Computed values

Q: What does r2SCAN give for V3C2As in P63/mmc, no. 194?
A: The colour CIELAB (L*) is 76, the colour CIELAB (a*) is 9, the colour CIELAB (b*) is 6 and the colour CIELAB (C*) is 10.

Task: estimate the r2SCAN result for Cu3Ag in I4/mmm, no. 139.
Answer: colour CIELAB (L*) 86, colour CIELAB (a*) 1, colour CIELAB (b*) 10 and colour CIELAB (C*) 10

Task: estimate the r2SCAN result for Ru3RhAl4 in P4/mmm, no. 123.
Answer: colour CIELAB (L*) 66, colour CIELAB (a*) 8, colour CIELAB (b*) -3 and colour CIELAB (C*) 8

Task: estimate the r²SCAN+U result for Sr2FeAlO6 in Fm-3m, no. 225.
Answer: colour CIELAB (L*) 65, colour CIELAB (a*) -3, colour CIELAB (b*) 8 and colour CIELAB (C*) 9

Task: estimate the r2SCAN result for Pd12AgBi3 in P4/mmm, no. 123.
Answer: colour CIELAB (L*) 86, colour CIELAB (a*) -1, colour CIELAB (b*) 2 and colour CIELAB (C*) 2

Task: estimate the r2SCAN result for Hf4AlSn in I422, no. 97.
Answer: colour CIELAB (L*) 73, colour CIELAB (a*) 2, colour CIELAB (b*) -4 and colour CIELAB (C*) 4

Q: What does r2SCAN give for HfZr5Al3 in P63/mcm?
A: The colour CIELAB (L*) is 77, the colour CIELAB (a*) is 0.00, the colour CIELAB (b*) is -1 and the colour CIELAB (C*) is 1.

Task: estimate the r2SCAN result for PdCu4Al2 in I4/mmm.
Answer: colour CIELAB (L*) 85, colour CIELAB (a*) 3, colour CIELAB (b*) 19 and colour CIELAB (C*) 20